Calculated properties

According to r2SCAN, a neutral O vacancy (4-fold site) in CsFeMo2O8 (P-3) (36-atom cell) (remark: not the ground state) has an average outward breathing displacement of the defect's nearest neighbours of 0.202 angstrom and a max. displacement of host atoms of 0.253 angstrom.

According to r2SCAN, a neutral vacancy on the Hf sublattice (next to 3 C and 3 N) in Hf2TaC2N (P3m1) (54 atoms/cell) has an average outward breathing displacement of the defect's nearest neighbours of 0.093 angstrom and a max. displacement of host atoms of 0.142 angstrom.

At the r2SCAN level, a neutral Hf-on-Mg antisite defect in MgHfPd2 (P63/mmc) (32 atoms/cell) shows an average outward breathing displacement of the defect's nearest neighbours of -0.005 angstrom and a max. displacement of host atoms of 0.049 angstrom.

According to PBEsol, a neutral vacancy on the O sublattice (site 1 of 2) in Sr2MnAsO6 (I4/m) (40 atoms/cell) has an average outward breathing displacement of the defect's nearest neighbours of 0.070 angstrom and a max. displacement of host atoms of 0.230 angstrom.

According to r2SCAN, a neutral Mg-on-Sc antisite defect in MgSc2Sn (P4/mmm) (32 atoms/cell) has an average outward breathing displacement of the defect's nearest neighbours of -0.018 angstrom and a max. displacement of host atoms of 0.080 angstrom.

According to r2SCAN, a neutral vacancy on the N sublattice in Sr2N2Cl (C2/c) (30 atoms/cell) has an average outward breathing displacement of the defect's nearest neighbours of -0.634 angstrom and a max. displacement of host atoms of 0.634 angstrom.

At the r2SCAN level, a neutral vacancy on the Sn sublattice in Zr4AuSnC2 (P-6m2) (32 atoms/cell) shows an average outward breathing displacement of the defect's nearest neighbours of -0.011 angstrom and a max. displacement of host atoms of 0.063 angstrom.

According to r2SCAN+D3(BJ), a neutral vacancy on the H sublattice in LaHCl2 (R3m) (28 atoms/cell) has an average outward breathing displacement of the defect's nearest neighbours of 0.017 angstrom and a max. displacement of host atoms of 0.041 angstrom.

According to PBEsol, a neutral Co-on-P antisite defect (next to 2 Co, 4 Cr and 2 P) in CoCrP2 (Pmc21) (32 atoms/cell) has an average outward breathing displacement of the defect's nearest neighbours of 0.002 angstrom and a max. displacement of host atoms of 0.086 angstrom.

At the r2SCAN+D3(BJ) level, a neutral vacancy on the I sublattice in NbVI6 (P-31m) (24 atoms/cell) shows an average outward breathing displacement of the defect's nearest neighbours of 0.417 angstrom and a max. displacement of host atoms of 0.539 angstrom.

At the r2SCAN level, a neutral Rh-on-Nb antisite defect in NbRh2Pt (P4/mmm) (32 atoms/cell) shows an average outward breathing displacement of the defect's nearest neighbours of 0.009 angstrom and a max. displacement of host atoms of 0.020 angstrom.

At the r2SCAN level, a neutral vacancy on the K sublattice (site 2 of 2) in K2InBiCl6 (R3) (30 atoms/cell) shows an average outward breathing displacement of the defect's nearest neighbours of 0.212 angstrom and a max. displacement of host atoms of 0.474 angstrom.

According to r2SCAN, a neutral Ni-on-Zr antisite defect in ZrFeNiSi2 (I-4m2) (25 atoms/cell) has an average outward breathing displacement of the defect's nearest neighbours of -0.010 angstrom and a max. displacement of host atoms of 0.037 angstrom.

At the r2SCAN level, a neutral vanadium-on-W antisite defect in ZrV4W (F-43m) (24 atoms/cell) shows an average outward breathing displacement of the defect's nearest neighbours of 0.000 angstrom and a max. displacement of host atoms of 0.009 angstrom.

According to r2SCAN, a neutral Ru-on-Sr antisite defect in SrRu2IrGa4 (R-3m) (32 atoms/cell) has an average outward breathing displacement of the defect's nearest neighbours of -0.082 angstrom and a max. displacement of host atoms of 0.104 angstrom.

At the r2SCAN level, a neutral Y-on-Ag antisite in CaY2Ag6 (P6/mmm) (27-atom cell) shows an average outward breathing displacement of the defect's nearest neighbours of 0.015 angstrom and a max. displacement of host atoms of 0.364 angstrom.

At the PBEsol level, a neutral vacancy on the O sublattice (site 3 of 8) in Ti3SiO8 (Pm) (24 atoms/cell) shows an average outward breathing displacement of the defect's nearest neighbours of -0.159 angstrom and a max. displacement of host atoms of 0.232 angstrom.

At the r2SCAN level, a neutral vacancy on the Zn sublattice (next to 3 Zn) in Y2PtZn3 (Pmm2) (24 atoms/cell) shows an average outward breathing displacement of the defect's nearest neighbours of 0.010 angstrom and a max. displacement of host atoms of 0.129 angstrom.

According to r2SCAN, a neutral vacancy on the Nb sublattice in NbNi2 (I4/mmm) (27 atoms/cell) has an average outward breathing displacement of the defect's nearest neighbours of -0.007 angstrom and a max. displacement of host atoms of 0.557 angstrom.

According to r2SCAN, a neutral Zr vacancy (site 1 of 2) in Zr2Nb2WC5 (Cm) (30-atom cell) has an average outward breathing displacement of the defect's nearest neighbours of 0.077 angstrom and a max. displacement of host atoms of 0.125 angstrom.

At the r2SCAN level, a neutral vacancy on the Zr sublattice (site 1 of 4) in Zr4VCN4 (P1) (30 atoms/cell) shows an average outward breathing displacement of the defect's nearest neighbours of 0.115 angstrom and a max. displacement of host atoms of 0.130 angstrom.

At the r2SCAN level, a neutral Cd-on-S antisite defect in Yb2CdS4 (I41/amd) (28 atoms/cell) (remark: doubtful: a label or description may not fit the structure that was computed) shows an average outward breathing displacement of the defect's nearest neighbours of 0.622 angstrom and a max. displacement of host atoms of 1.699 angstrom.

According to r2SCAN, a neutral vacancy on the N sublattice in Hf6Al2N (Fm-3m) (36 atoms/cell) has an average outward breathing displacement of the defect's nearest neighbours of -0.034 angstrom and a max. displacement of host atoms of 0.034 angstrom.

At the r2SCAN level, a neutral Sn-on-In antisite defect in InNiSn (F-43m) (24 atoms/cell) shows an average outward breathing displacement of the defect's nearest neighbours of -0.032 angstrom and a max. displacement of host atoms of 0.032 angstrom.